Simulation summary

r2SCAN gives PdMnTi<sub>2</sub>Sb<sub>2</sub> (space group R3m) a maximum local spin magnetic moment μ<sub>spin</sub> within a sphere of 2.56 μ_B.
r2SCAN gives CoZrHf (space group Fmmm) a maximum local spin magnetic moment μ<sub>spin</sub> within a sphere of 0.80 μ_B.
r2SCAN predicts that Cu<sub>2</sub>Ni<sub>3</sub> (space group R-3m) has a maximum local spin magnetic moment μ<sub>spin</sub> within a sphere of 0.80 μ_B.
r2SCAN+U predicts that CuAs2O6 (space group P42/mnm) has a maximum local spin magnetic moment μ<sub>spin</sub> within a sphere of 0.76 μ_B and an energy of the most stable non-altermagnetic spin configuration with respect to the most stable altermagnetic one of -22 meV per magnetic atom.